Cs2K2ZnBi2 [#166] by r2SCAN+rVV10 => energy separation between the two highest valence bands 0.17 eV
TiVC [I-42d] by DFT-r2SCAN => Re(ε) at 633 nm 1.9, ε_2 at 633 nm 21
CaPaTaS6 [#163] by r2SCAN+rVV10 => ΔH_f -1.62 eV/atom
NaPbClF2 [#63] by DFT-r2SCAN => m_h* (∥ a) 0.99 m₀, hole effective mass along c 7.8 m₀, hole effective mass along the b axis 33 m₀